DFT results

## silicon carbide [#187]
rSCAN results
remark: doubtful: it includes the strain energy of another functional's geometry
relative energy E_rel (reference: Cm structure): 650.5 meV per atom